Crystal & Symmetry & System & Method & Calculated E$_g$ [eV] \\
\hline
Rb$_2$HOBr & P2$_1$/m, monoclinic & [001] axis strained uniaxially by -1% & PBEsol & 3.43 \\
AlBAs2 & P-4m2 & -0.5% biaxial strain in the (001) plane & RS-DDH & 1.12 \\
Sr2TlInBr2Cl4 & P1 & - & GW (G0W0@PBE) & 5.44 \\
AuKBaF$_6$ & C2, monoclinic & - & HSE03 & 3.34 \\
CdLa3O & Pm-3m & -1% uniaxial strain along [110] & HSE06 & 0.00 \\
AlZr$_3$C & Pm$\bar{3}$m, cubic & fixed Ti$_3$AlC cell & N12 & 0.00 \\
MgPb$_3$Se$_2$Te$_2$ & R3m, rhombohedral & fixed Pb$_3$CdSe$_2$Te$_2$ cell & r2SCAN & 0.94 \\
PdNi2AgSn2 & Cmmm & +2.4% biaxial strain in the (100) plane & PBEsol & 0.00 \\
ZnHfO3 & R-3 & - & evGW@r²SCAN & 6.47 \\
InCdIr$_4$Sr$_4$Si$_2$ & I4mm, tetragonal & - & PBEsol & 0.00 \\
CuLi$_4$NBrCl & Imm2, orthorhombic & - & evGW@r²SCAN & 2.85 \\
TaLiN$_2$ & I$\bar{4}$2d, tetragonal & fixed LiVN$_2$ cell & SOGGA11 & 2.02 \\